{"formula": "Y6Al2N", "sg": "Fm-3m", "case": "neutral N vacancy, 36-atom cell", "xc": "MS-PBEl", "DOS near EF (about ±0.4 eV) [states/eV per atom]": 0.835}
{"formula": "trigonal Sn5Te7", "sg": "P-3m1, No. 164", "case": "antimony-for-tin substitution (site 2 of 3), 1 in 15", "xc": "r²SCAN", "DOS near EF (about ±0.4 eV) [states/eV per atom]": 0.473}
{"formula": "6H-BaFeO3", "sg": "P63/mmc, No. 194", "xc": "r²SCAN", "DOS near EF (about ±0.4 eV) [states/eV per atom]": 0.227, "spin polarization around the Fermi energy [%]": -90.33, "largest local magnetic moment (spin contribution) [μB]": 3.737}
{"formula": "monoclinic PdCuTe4", "sg": "P2/m, No. 10", "xc": "r2SCAN+SOC", "DOS near EF (about ±0.4 eV) [states/eV per atom]": 0.512}
{"formula": "hexagonal HfPdZn4", "sg": "P6/mmm, No. 191", "xc": "r2SCAN+SOC", "DOS near EF (about ±0.4 eV) [states/eV per atom]": 0.314}
{"formula": "cubic NbW2Mo", "sg": "Fm-3m, No. 225", "case": "tantalum-for-niobium substitution, 25% Ta", "xc": "MS-B86bl", "DOS near EF (about ±0.4 eV) [states/eV per atom]": 0.432}
{"formula": "tetragonal YRu2Zn2C", "sg": "P4/mmm, No. 123", "xc": "HSE12s", "DOS near EF (about ±0.4 eV) [states/eV per atom]": 0.358}
{"formula": "tetragonal Ca3Pd4Al4", "sg": "I-42m, No. 121", "case": "neutral palladium monovacancy, 33-atom cell", "xc": "r²SCAN", "DOS near EF (about ±0.4 eV) [states/eV per atom]": 0.438}
{"formula": "hexagonal Nb4GeC2Sb", "sg": "P-6m2, No. 187", "case": "neutral niobium monovacancy (site 1 of 2), 32-atom cell", "xc": "HSE03", "DOS near EF (about ±0.4 eV) [states/eV per atom]": 0.377}
{"formula": "Nb5Si3", "sg": "P63/mcm", "case": "Rh substituting for Nb (8-fold site), 1 in 20", "xc": "r2SCAN+SOC", "DOS near EF (about ±0.4 eV) [states/eV per atom]": 0.677}
{"formula": "InVSe2", "sg": "P-6m2", "case": "Zn substituting for In, 1 in 9", "xc": "r2SCAN+SOC", "DOS near EF (about ±0.4 eV) [states/eV per atom]": 0.544}
{"formula": "Pd6AuAg", "sg": "P4/mmm", "case": "neutral Pd vacancy (next to 4 Ag and 8 Pd), 32-atom cell", "xc": "HSE06", "DOS near EF (about ±0.4 eV) [states/eV per atom]": 0.719}
{"formula": "orthorhombic Ta3W3Mo2", "sg": "Amm2, No. 38", "case": "hafnium-for-tantalum substitution (next to 2 Mo, 2 Ta and 4 W), 1 in 12", "xc": "HSE06", "DOS near EF (about ±0.4 eV) [states/eV per atom]": 0.561}
{"formula": "rhombohedral Mn4Co3", "sg": "R-3, No. 148", "case": "chromium-for-manganese substitution (next to 6 Co and 2 Mn), 1 in 16", "xc": "r²SCAN", "remark": "doubtful", "DOS near EF (about ±0.4 eV) [states/eV per atom]": 0.755, "spin polarization around the Fermi energy [%]": 33.91, "total magnetic moment per cell [μB]": 61.88, "largest local magnetic moment (spin contribution) [μB]": 3.466}
{"formula": "tetragonal RhPt5", "sg": "P4/mmm, No. 123", "case": "palladium-for-platinum substitution (site 3 of 3), 1 in 45", "xc": "r2SCAN+SOC", "DOS near EF (about ±0.4 eV) [states/eV per atom]": 1.410}
{"formula": "hexagonal Pt2Sn3", "sg": "P63/mmc, No. 194", "xc": "rev-vdW-DF2", "DOS near EF (about ±0.4 eV) [states/eV per atom]": 0.342}
{"formula": "Ni5O8", "sg": "R-3m", "case": "S substituting for O (3-fold site), 1 in 16", "xc": "r²SCAN", "DOS near EF (about ±0.4 eV) [states/eV per atom]": 0.351, "spin polarization around the Fermi energy [%]": 7.59, "total magnetic moment per cell [μB]": 7.541, "largest local magnetic moment (spin contribution) [μB]": 1.685}
{"formula": "tetragonal YAgIn5", "sg": "P4/mmm, No. 123", "case": "copper-for-silver substitution, 1 in 4", "xc": "HSE06", "DOS near EF (about ±0.4 eV) [states/eV per atom]": 0.360}
{"formula": "monoclinic Ag5Al3", "sg": "C2/m, No. 12", "case": "neutral silver monovacancy (site 3 of 3), 24-atom cell", "xc": "GGA-PBEsol", "DOS near EF (about ±0.4 eV) [states/eV per atom]": 0.267}
{"formula": "orthorhombic Ir5Co3", "sg": "Cmmm, No. 65", "case": "aluminum-for-cobalt substitution (next to 4 Co and 8 Ir), 1 in 12", "xc": "r2SCAN+rVV10", "DOS near EF (about ±0.4 eV) [states/eV per atom]": 1.074, "spin polarization around the Fermi energy [%]": -9.96, "total magnetic moment per cell [μB]": 26.62, "largest local magnetic moment (spin contribution) [μB]": 2.010}
{"formula": "FeAl2B2", "sg": "P4/mbm", "xc": "vdW-DF2", "DOS near EF (about ±0.4 eV) [states/eV per atom]": 0.375, "spin polarization around the Fermi energy [%]": 1.03, "largest local magnetic moment (spin contribution) [μB]": 0.090}
{"formula": "tetragonal Y4SnBi2", "sg": "I-42d, No. 122", "case": "lead-for-tin substitution, 1 in 4", "xc": "AM05", "DOS near EF (about ±0.4 eV) [states/eV per atom]": 0.877}
{"formula": "Nb2V2C3", "sg": "C2/m", "case": "Cr substituting for V, 25% Cr", "xc": "r2SCAN+rVV10", "DOS near EF (about ±0.4 eV) [states/eV per atom]": 0.469}
{"formula": "hexagonal TaMoC2", "sg": "P-6, No. 174", "case": "neutral tantalum monovacancy (site 2 of 3), 36-atom cell", "xc": "GGA-PBEsol", "DOS near EF (about ±0.4 eV) [states/eV per atom]": 0.390}
{"formula": "tetragonal Pt4Au5", "sg": "I4/mmm, No. 139", "xc": "r²SCAN", "DOS near EF (about ±0.4 eV) [states/eV per atom]": 0.732}
{"formula": "L10 AuCu", "sg": "P4/mmm", "case": "Ag substituting for Au, 25% Ag", "xc": "r2SCAN+SOC", "DOS near EF (about ±0.4 eV) [states/eV per atom]": 0.291}
{"formula": "hexagonal Ti4AlSiC2", "sg": "P-6m2, No. 187", "xc": "MS-B86bl", "DOS near EF (about ±0.4 eV) [states/eV per atom]": 0.379}
{"formula": "tetragonal ScZr2Al", "sg": "P4/mmm, No. 123", "xc": "optPBE-vdW", "DOS near EF (about ±0.4 eV) [states/eV per atom]": 0.990}
{"formula": "Cr3Si-type Ti3Pt", "xc": "BLYP", "DOS near EF (about ±0.4 eV) [states/eV per atom]": 1.291}
{"formula": "Hf3ZrC2Sn2", "sg": "P3m1", "xc": "r²SCAN", "DOS near EF (about ±0.4 eV) [states/eV per atom]": 0.346}
{"formula": "Hf2Ta3Nb3C8", "sg": "C2/m", "xc": "HSE06", "DOS near EF (about ±0.4 eV) [states/eV per atom]": 0.268}
{"formula": "orthorhombic CoPdAu2Ni3", "sg": "Imm2, No. 44", "xc": "HSE06", "remark": "doubtful: the cells may be in different spin or electronic states, so their differences needn't come from the stated change", "DOS near EF (about ±0.4 eV) [states/eV per atom]": 0.319, "spin polarization around the Fermi energy [%]": -29.62}